Simulation summary

Calculations on V3BaS6I2 in P321, #150 with r2SCAN yield an average sound velocity vm of 0.95 km s⁻¹, a highest acoustic velocity v_max over all propagation directions of 5.15 km s⁻¹, a slowest speed of sound in any crystal direction of 0.46 km s⁻¹, an acoustic impedance Z (polycrystal) of 10.2 MRayl and a minimum lattice thermal conductivity at 300 K (Cahill model) of 0.36 W m-1 K-1.